Calculated properties

r²SCAN with HSE06 band edges run on MgAl2S4 [Pnma], Eu on Mg's site finished: transition level ε(+1/0) measured from the VBM = 1.58 eV, donor ionization energy (+1/0) = 2.48 eV
HSE run on CsNaTiO3 [Cmcm], vacancy on the sodium sublattice (VNa) (remark: further charges may be stable) finished: transition level ε(+1/0) measured from the VBM = 0.53 eV, donor ionization energy (+1/0) = 4.63 eV, acceptor ionization energy (0/-1) = 0.86 eV, transition level ε(0/-1) measured down from the CBM = 4.31 eV
HSE run on Ba4SeS3 [Cmmm], Cl on S's site, site 4e at 0.25 0.25 0 (remark: further charges may be stable) finished: transition level ε(+1/0) measured from the VBM = 2.96 eV, donor ionization energy (+1/0) = 0.04 eV
DD-RSH-CAM run on 3R-copper aluminum oxide, vacancy on the oxygen sublattice (VO) (remark: further charges may be stable) finished: transition level ε(+2/+1) measured from the VBM = 0.85 eV, transition level ε(+2/+1) measured down from the CBM = 3.48 eV, transition level ε(+1/0) measured from the VBM = 1.76 eV, donor ionization energy (+1/0) = 2.58 eV